DFT results

1. monoclinic HfZr2O (space group C2/c), (001) slab: r²SCAN γ_surf 1.96 J/m²
2. triclinic Te3SeO8 (space group P-1), (001) slab: r2SCAN+rVV10 semilocal EA 2.97 eV, ionization potential (semilocal DFT) 6.24 eV
3. monoclinic Ag2HgGeS4 (space group Pc): HSE06 calculated energy gap 1.58 eV
4. monoclinic Au3F8 (space group P21/c): r2SCAN+rVV10 shear modulus 13 GPa, elastic modulus (E) 34 GPa
5. tetragonal AgMg2AlTe4 (space group I-42m), interstitial Fe (Fe_i): r2SCAN+rVV10, against HSE06's band edges donor ionisation energy (EC − ED) 0.72 eV, acceptor ionization energy 2.12 eV, depth of the defect's deepest level from the nearer band edge 0.72 eV
6. monoclinic CdC6O4N2H2 (space group P21/c), (10-2) slab: r2SCAN+rVV10 γ_surf 0.48 J/m²
7. Dy3Cu7Si4 (space group C2/m): r²SCAN mean atomic volume 15.5 Å^3/atom
8. orthorhombic BiSbSe3 (space group Pnma): r2SCAN+rVV10 magnetization M 0.00 μB per atom
9. Y4CoGa12 (space group Im-3m), interstitial Si: r²SCAN (remark: with the framework broken) binding energy (BE) of one additional Si atom -1.45 eV
10. rhombohedral MnIr2Al4 (space group R-3m): r²SCAN mean atomic volume 14.9 Å^3/atom
11. ThRhAl (space group P-62m): r²SCAN magnetization M 0.00 μB per atom
12. Ca2CuGa3 (space group Cm): r²SCAN bulk modulus K 60 GPa
13. orthorhombic Hf4GaC2 (space group Cmcm), C self-interstitial (C_i): r²SCAN binding energy (BE) of one additional C atom -0.57 eV, ΔV_rel(C_i) 5.1 Å3, total magnetic moment of the cell with one extra C atom relative to the pristine cell 0.00 Bohr magnetons
14. BaIn2Se4 (space group Fddd), Fe on In's site: the study of a defect (r2SCAN+rVV10, against HSE06's band edges) energy of formation of the defect with the Fermi energy at the gap centre, in the growth limit that favours it 0.36 eV
15. tetragonal NaZnP (space group P4/nmm): r²SCAN ion-clamped dielectric constant (r²SCAN) 7.87
16. orthorhombic BaPd3Ag2 (space group Cmmm), (010) slab: r²SCAN γ_surf 1.07 J/m²
17. tetragonal TaPd (space group P4/nmm): r²SCAN mean atomic volume 16.4 Å^3/atom
18. orthorhombic InSbTe (space group Pnma): HSE06 with spin-orbit coupling where it matters, at 300 K hole density-of-states effective mass (HSE06) 0.97 m_e
19. tetragonal Ti2Pd9Sb (space group P4/mmm), neutral Pd-site vacancy (V_Pd): r²SCAN change in total cell magnetization due to one vacancy 0.00 Bohr magnetons
20. hexagonal IrSb (space group P63/mmc), (11-20) slab: r²SCAN γ_surf 1.16 J/m²
21. Sr3Hg3Bi4 (space group I-43d): r2SCAN+rVV10 mean atomic volume 31.0 Å^3/atom
22. tetragonal CsAuI3 perovskite (space group I4/mmm): r2SCAN+rVV10 shear modulus 7 GPa, elastic modulus (E) 19 GPa
23. tetragonal LaPt2Ge3 (space group I4/mmm): r²SCAN mass density 10.46 g/cc, energy above the convex hull of competing phases 75 meV atom⁻¹, cohesive energy of the solid 5.28 eV atom⁻¹, total DOS at the Fermi energy 0.56 per eV per atom
24. tetragonal Cd4BeTe5 (space group I-4), (210) slab: r2SCAN+rVV10 γ_surf 0.40 J/m²
25. CuAu31S16 (space group R-3m): B3LYP magnetization M 0.00 μB per atom
26. Zr4Ti3 (space group P63/m), (0001) surface: r²SCAN vacuum work function 4.20 eV
27. hexagonal Lu5Pt3 (space group P63/mcm): r²SCAN formation energy per atom -1.11 eV atom⁻¹
28. orthorhombic BaAg4Ga2 (space group Cmmm): r²SCAN mass density 7.73 g/cc, energy above the convex hull of competing phases 25 meV atom⁻¹, cohesive energy of the solid 2.97 eV atom⁻¹, total DOS at the Fermi energy 0.37 per eV per atom
29. tetragonal KInTe2 (space group I4/mcm): HSE06 calculated lowest direct bandgap 2.02 eV, calculated band-gap energy (incl. SOC) 1.61 eV
30. monoclinic CaMo2O7 (space group P21): HSE06 formation energy per atom -2.23 eV atom⁻¹
31. TeSe5 (space group C2): r2SCAN+rVV10 mean atomic volume 27.9 Å^3/atom
32. triclinic NiNb2O6 (space group P-1): r2SCAN+U shear modulus 52 GPa, elastic modulus (E) 133 GPa